Simulation summary

Within HSE06+D3(BJ), InSb5Te9 [P31m] is found to have a theoretical bandgap of 0.4 eV.